DFT results

## I-atom loss on electron ionization of gaseous ZnHI (products: ZnH⁺ + I + 2 e⁻)
ωB97M-V//ωB97X-D3(BJ) results
remark: not checked against measurements
thermodynamic threshold energy at 0 K: 11.18 eV

## gas-phase dissociative electron attachment e⁻ + MoCp(NH2)2 → Mo(NH2)2 + Cp⁻
B2GP-PLYP-D3(BJ)//ωB97X-D3(BJ) results
remark: not checked against measurements; a ground state's spin is unsure
thermodynamic threshold energy at 0 K: 1.73 eV

## gas-phase electron-impact dissociative ionization TiHF₃ + e⁻ → H⁺ + TiF₃ + 2e⁻
PBE0-D3(BJ)//ωB97X-D3(BJ) results
remark: not checked against measurements
thermodynamic threshold energy at 0 K: 15.90 eV

## gas-phase ion-pair formation e⁻ + MoCp2Cl → MoCp2⁺ + Cl⁻ + e⁻
PBE0-D3(BJ)//ωB97X-D3(BJ) results
remark: not checked against measurements
thermodynamic threshold energy at 0 K: 5.74 eV

## gas-phase dissociative ionization e⁻ + AlCl2(OiPr) → AlCl(OiPr)⁺ (rearranged) + Cl + 2 e⁻
ωB97M-V//ωB97X-D3(BJ) results
remark: not checked against measurements
thermodynamic threshold energy at 0 K: 12.06 eV

## the gas-phase dissociative ionization e⁻ + IrClBr → IrBr + Cl⁺ + 2 e⁻
B2GP-PLYP-D3(BJ)//ωB97X-D3(BJ) results
remark: not checked against measurements
thermodynamic threshold energy at 0 K: 16.75 eV

## the gas-phase dissociative ionization e⁻ + BH2Ph → BH2 + Ph⁺ + 2 e⁻
r2SCAN-D4//ωB97X-D3(BJ) results
remark: not checked against measurements
thermodynamic threshold energy at 0 K: 13.05 eV

## gas-phase dissociative ionization e⁻ + SiH2(OSiMe3) → SiH(OSiMe3) + H⁺ + 2 e⁻
r2SCAN-D4//ωB97X-D3(BJ) results
remark: not checked against measurements
thermodynamic threshold energy at 0 K: 16.29 eV

## the gas-phase dissociative ionization e⁻ + BH2(OiPr) → BH(OiPr)⁺ + H + 2 e⁻
CCSD(T)//ωB97X-D3(BJ) results
remark: not checked against measurements
thermodynamic threshold energy at 0 K: 10.41 eV

## gas-phase dissociative electron attachment e⁻ + SiCl3(OSiMe3) → SiCl3 + OSiMe3⁻
B2GP-PLYP-D3(BJ)//ωB97X-D3(BJ) results
remark: not checked against measurements
thermodynamic threshold energy at 0 K: 2.98 eV

## electron-attachment-induced dissociation of gaseous BiBr into Br⁻ and a neutral bismuth atom
B2GP-PLYP-D3(BJ)//ωB97X-D3(BJ) results
remark: not checked against measurements
thermodynamic threshold energy at 0 K: -0.58 eV

## gas-phase dissociative electron attachment e⁻ + ZnMe(CH2SiMe3) → Zn(CH2SiMe3) + CH3⁻
r2SCAN-D4//ωB97X-D3(BJ) results
remark: not checked against measurements
thermodynamic threshold energy at 0 K: 3.05 eV

## gas-phase dissociative electron attachment e⁻ + SiHMeCl2 → SiMeCl2⁻ + H
B2GP-PLYP-D3(BJ)//ωB97X-D3(BJ) results
remark: not checked against measurements
thermodynamic threshold energy at 0 K: 1.72 eV

## dissociative electron attachment to gas-phase WO₂(OH)₂ yielding WO(OH)₂⁻ + O
CCSD(T)//ωB97X-D3(BJ) results
remark: not checked against measurements
thermodynamic threshold energy at 0 K: 6.07 eV

## the gas-phase dissociative electron attachment e⁻ + GaH3(AsH3) → GaH3⁻ + AsH3
r2SCAN-D4//ωB97X-D3(BJ) results
remark: not checked against measurements
thermodynamic threshold energy at 0 K: -0.02 eV

## gas-phase dissociative ionization e⁻ + Ir(OMe) → Ir⁺ + OCH3 + 2 e⁻
PBE0-D3(BJ)//ωB97X-D3(BJ) results
remark: not checked against measurements; a ground state's spin is unsure
thermodynamic threshold energy at 0 K: 11.53 eV

## O-atom loss on electron ionization of gaseous MoO₂I₂ (products: MoOI₂⁺ + O + 2 e⁻)
PBE0-D3(BJ)//ωB97X-D3(BJ) results
remark: not checked against measurements
thermodynamic threshold energy at 0 K: 14.40 eV

## gas-phase dissociative electron attachment e⁻ + Nb(NtBu)Cl3 → NbCl3 + NtBu⁻
B2GP-PLYP-D3(BJ)//ωB97X-D3(BJ) results
remark: not checked against measurements; the double hybrid and the other functionals disagree
thermodynamic threshold energy at 0 K: 5.89 eV

## gas-phase dissociative ionization e⁻ + InMe3(NHMe2) → InMe2(NHMe2)⁺ + CH3 + 2 e⁻
ωB97M-V//ωB97X-D3(BJ) results
remark: not checked against measurements
thermodynamic threshold energy at 0 K: 7.81 eV

## electron-induced dipolar dissociation of gaseous CF₃CHFCHF₂ into F⁻ and rearranged CHF₂CHCF₃⁺, parent molecule: 1,1,1,2,3,3-hexafluoropropane
ωB97M-V//ωB97X-D3(BJ) results
remark: not checked against measurements
thermodynamic threshold energy at 0 K: 10.36 eV

## reaction CHBr₂(g) + e⁻ → CBr₂⁺(g) + H⁻(g) + e⁻
PBE0-D3(BJ)//ωB97X-D3(BJ) results
remark: not checked against measurements
thermodynamic threshold energy at 0 K: 11.86 eV

## gas-phase dissociative ionization e⁻ + GaH(NMe3) → Ga(NMe3) + H⁺ + 2 e⁻
r2SCAN-D4//ωB97X-D3(BJ) results
remark: not checked against measurements
thermodynamic threshold energy at 0 K: 16.43 eV

## polar dissociation of an isolated Mo(SiH₃)F₅ molecule to MoF₅⁻ and SiH₃⁺ by electron impact
B2GP-PLYP-D3(BJ)//ωB97X-D3(BJ) results
remark: not checked against measurements
thermodynamic threshold energy at 0 K: 5.78 eV

## the gas-phase dissociative ionization e⁻ + SiHF2I → SiHFI⁺ + F + 2 e⁻
B2GP-PLYP-D3(BJ)//ωB97X-D3(BJ) results
remark: not checked against measurements
thermodynamic threshold energy at 0 K: 14.28 eV

## gas-phase dissociative ionization e⁻ + AlMe2(nBu) → AlMe2 + nBu⁺ (rearranged) + 2 e⁻
r2SCAN-D4//ωB97X-D3(BJ) results
remark: not checked against measurements
thermodynamic threshold energy at 0 K: 10.15 eV

## the gas-phase dissociative electron attachment e⁻ + ReO2Cl2 → ReOCl2⁻ + O
CCSD(T)//ωB97X-D3(BJ) results
remark: not checked against measurements; some of this molecule's thresholds have a large triples correction
thermodynamic threshold energy at 0 K: 3.64 eV

## gas-phase dissociative ionization e⁻ + Sr(allyl)2 → Sr(allyl)⁺ + allyl + 2 e⁻
PBE0-D3(BJ)//ωB97X-D3(BJ) results
remark: not checked against measurements
thermodynamic threshold energy at 0 K: 7.27 eV

## electron-attachment-induced cleavage of vapor-phase WClBr₃ into neutral WClBr₂ and the atomic bromine anion
CCSD(T)//ωB97X-D3(BJ) results
remark: not checked against measurements
thermodynamic threshold energy at 0 K: -0.09 eV

## gas-phase dissociative ionization e⁻ + HfEtCl3 → HfCl3 + C2H5⁺ + 2 e⁻
ωB97M-V//ωB97X-D3(BJ) results
remark: not checked against measurements
thermodynamic threshold energy at 0 K: 11.19 eV

## dissociative electron attachment to gas-phase GeCl(OH)₂ yielding Ge(OH)₂⁻ + Cl
ωB97M-V//ωB97X-D3(BJ) results
remark: not checked against measurements
thermodynamic threshold energy at 0 K: 1.75 eV

## the gas-phase dissociative ionization e⁻ + BMe(OH) → B(OH)⁺ + CH3 + 2 e⁻
CCSD(T)//ωB97X-D3(BJ) results
remark: not checked against measurements
thermodynamic threshold energy at 0 K: 12.01 eV

## the gas-phase dissociative electron attachment e⁻ + EtC≡CEt → CH3CH2CC⁻ + C2H5, parent molecule: 3-hexyne
ωB97M-V//ωB97X-D3(BJ) results
remark: not checked against measurements
thermodynamic threshold energy at 0 K: 2.47 eV